Calculated properties

| Formula | Space group | Case | Functional | Remark | Result |
|---|---|---|---|---|---|
| amorphous HfO₂ with 6.7 OH/nm² | - | reaction O-H* + MoCl5 → O-MoCl4* + HCl, in-plane cell area 1.19 nm² | r²SCAN+rVV10 | one patch of a glass that a learned potential made; the saddle may be that of another motion | dTS(H–Cl) of the bond formed in the reaction 1.29 Å; dTS(Mo–O) of the bond formed in the reaction 1.71 Å; O–H separation at the saddle point for the bond that breaks 2.71 Å; lower limit of the transition-state imaginary frequency 203 cm⁻¹ |
| c-BN | - | N-site C complexed with a vacancy on the N sublattice (CN–VN), charge state 0 | DFT (r2SCAN) | - | Bader effective charge of an individual B atom at a distance of 1.0 Å from the defect center 1.93 e; mean Bader charge per atom for 2 B atoms lying 2.0 Å from the defect center 2.10 e; mean Bader charge per atom for 2 B atoms lying 2.1 Å from the defect center 1.86 e; mean Bader charge per atom for 2 N atoms lying 2.2 Å from the defect center -2.21 e; q_Bader(B) for one atom 2.7 Å from the defect center (lower of 2 distinct values at this distance) 1.74 e; partial charge q from Bader analysis of one B atom 2.7 Å away from the defect center, the higher in signed value of 2 types there 2.09 e |
| reaction of [Ga(H₂O)₆]³⁺ with C₅H₅N in water to yield [Ga(C₅H₅N)(H₂O)₅]³⁺ and H₂O | - | ligand, in any protonation state: pyridine | PBE0-D3(BJ)/SMD//B3LYP-D4 with 12 explicit outer waters | the same calculation in ωB97M-V/SMD missed its lab check; the method's mean absolute error on like measurements is 2.2 log units | common logarithm of the equilibrium binding constant at 25 °C 4.3 |
| CuAl | C2/m | (001) surface, outer planes as cut: Al/Cu/Cu/Al2Cu at depths of 0.0/1.2/1.3/2.6 Å, axes: 12.1 × 4.1 × 6.9 Å | optB88-vdW//rev-vdW-DF2 | not checked against measurements | vacuum work function 4.58 eV |
| Mg/Hf co-substituted wurtzite Al₀.₇₅Sc₀.₂₅N with cation-site fractions of 8.33% Mg and 8.33% Hf | - | zero pressure, one Al₂₈Sc₁₂Hf₄Mg₄N₄₈ SQS | hybrid DFT (HSE06) | not checked against measurements | a-axis length 3.300 Å; lattice parameter c 4.990 Å |
| Ga₂O₃ (amorphous) | - | Ga atom (with a share of the trapped electrons; neighbours O at 1.90, 1.95 and 2.06 Å; nearest metal Ga at 2.63 Å; 1.64 Å from the defect) at an O vacancy (charge 0; the missing O was bonded to 2 Ga; nearest metals Ga at 1.3 Å, Ga at 1.6 Å, Ga at 3.0 Å, Ga at 3.5 Å and Ga at 3.7 Å) | DFT (r2SCAN) | not checked against measurements; a learned potential made the glass; includes a lasting rearrangement of the glass; with the core hole its sign may differ | initial-state gallium 1s core-electron binding energy minus its mean value in the film without defects 0.69 eV; initial-state gallium 1s core-electron binding energy minus that of the same atom without the defect 0.50 eV |
| amorphous InGaZnO4 | - | In atom (neighbours O at 2.15, 2.15, 2.28, 2.28 and 2.43 Å; nearest metal Zn at 2.98 Å; 1.89 Å from the defect) with the most spin in its sphere at an O vacancy (charge +1; the missing O was bonded to 1 In, 1 Ga and 1 Zn; nearest metals In at 1.9 Å, Zn at 2.1 Å, Ga at 2.3 Å, In at 3.0 Å and In at 3.4 Å) | LAK on r²SCAN geometries | a learned potential made the glass; it may ionize in a larger cell; this form is never the stable one in HSE06 | integrated s spin density within the atom's PAW sphere 0.116 electrons; p-projected spin density integrated over the atomic PAW sphere 0.050 electrons; nd↑ − nd↓ in the atom's PAW sphere 0.000 electrons |
| amorphous Ga-Zn oxide (Ga:Zn = 1:5) | - | O atom (neighbours Zn at 1.82 Å (which has 3 O), Zn at 1.94 Å (4 O), Zn at 1.94 Å (4 O); 3.07 Å from the defect) at an O vacancy holding one H (charge 0; as H on metal; the missing O was bonded to 1 Ga and 3 Zn; nearest metals Ga at 1.7 Å, Zn at 2.1 Å, Zn at 2.1 Å, Zn at 2.5 Å and Ga at 3.2 Å) | LAK on r²SCAN geometries | not checked against measurements; a learned potential made the glass; this form is never the stable one in HSE06 | ¹⁷O isotropic hfcc -37.9 MHz; oxygen-17 principal hyperfine parameter A of smallest magnitude -27.8 MHz; principal ¹⁷O hyperfine coupling constant of intermediate magnitude -28.3 MHz; largest-magnitude ¹⁷O A-tensor principal component -57.5 MHz |
| α-cristobalite SiO₂(101) at a hydroxyl coverage of 4.9 nm⁻² (one OH per silanol Si) | - | reaction O-SiH2(NEt2)* + NH2 → O-SiH2(NEtCHMe)* + NH3 (hydrogen abstraction by a radical; following O-H* + SiH2(NEt2)2 → O-SiH2(NEt2)* + HNEt2; the grafted Si is bonded to one O of the surface), A_cell = 1.63 nm² | r²SCAN+rVV10 | not checked against measurements; depends by tenths of an eV on whether the radical is hydrogen-bonded; depends on whether the radical takes a hydrogen bond | transition-state energy above the adsorbed reactants 0.07 eV; energy of the activated complex with the isolated reactants taken as zero -0.08 eV; reverse barrier height measured from the adsorbed product state 0.77 eV; overall barrier height including desorption, max(Ej − Ei) over all states i and later states j 0.16 eV |
| the aqueous equilibrium [BiCl2(H2O)6]⁺ + Cl⁻ ⇌ [BiCl3(H2O)3] + 3 H2O | - | - | ωB97M-V/SMD//B3LYP-D4 with 12 explicit outer waters plus a DLPNO-CCSD(T) correction found without them | the same calculation in ωB97M-V/SMD missed its lab check; the method's mean absolute error on like measurements is 2.3 log units | common logarithm of the equilibrium binding constant at 25 °C 3.4 |
| gas-phase dissociative ionization e⁻ + Mo(EtCp)2H → Mo(EtCp)H + EtCp⁺ + 2 e⁻ | - | - | r²SCAN-D4//ωB97X-D3(BJ) | not checked against measurements; a ground state's spin is unsure | thermochemical threshold at 0 K 12.56 eV |
| InAs | No. 216 | O_As at the (111) intrinsic stacking fault, q = +1, with respect to the same defect in the bulk on the polar fault's low-energy side | PBEsol on rescaled r²SCAN geometries (VASP) | not checked against measurements; uncertain by about 0.005 eV from the potential step across the fault | site energy at 0.4 Å from the fault center toward the anion face (hexagonal stacking) -0.005 eV; relative energy of the site with local hexagonal stacking 3.1 Å from the fault midplane on the cation-face side -0.018 eV |
| diamond cubic Si | - | Ni on a lattice site (NiSi), charge -1, spin 1/2, about Cs symmetry, nucleus: Si with 4 Si at 2.36 Å, 5.98 Å from the atom with the most spin, mean of 2 alike | hybrid DFT (HSE06) | not the lowest state that a search found; the ground state is unsure | net spin within the atom's Voronoi cell 0.023 electrons; PAW-sphere s spin population of the atom 0.002 electrons; p-projected spin magnetization within the atom's PAW sphere 0.009 electrons; atomic d spin population ρd (PAW sphere) 0.001 electrons |
| gas-phase reaction Ru(C4H6)(CO)3 → Ru(C4H6)(CO)2 + CO | - | C4H6: butadiene | PBE0-D3(BJ) | - | Ru-C bond distance to the departing ligand in the reactant complex 1.912 Å; total Mayer-Wiberg bond order to the leaving ligand 0.89; relaxed force constant (1/compliance constant) of the scissile bond 268 N/m; q_Bader(LG), reactant (LG = leaving group) -0.17 e; electronic dissociation energy to unrelaxed fragments 211 kJ mol⁻¹ |
| S in place of one Ni atom 4.0 Å below the Ni/Si-terminated NiSi(111) surface | - | axes b < a < c | r²SCAN+rVV10 on rescaled rev-vdW-DF2 geometries | the same calculation in rev-vdW-DF2 missed its lab check on pure metals | substitutional defect formation energy E_f (μ_S from gas-phase H₂S minus H₂, μ_Ni from the ferromagnetic elemental solid) 3.21 eV |
| wurtzite GaN | - | Rh interstitial (Rhᵢ), net spin moment: 1 μB for charge 0, 0 μB for charge -1, metastable defect configuration for charge 0 | hybrid DFT (HSE06) | from an extrapolated curve; such barriers missed their lab check, and real ones can be far lower | classical activation energy for hole capture at charge -1, from the CC diagram 1.79 eV |